Computed values

cubic InN, +2% uniaxial strain along [111], other dimensions held by HSEsol => theoretical band gap 0.23 eV; vs measured: unstrained InN (zincblende, F-43m): band gap = 0.61 eV (direct)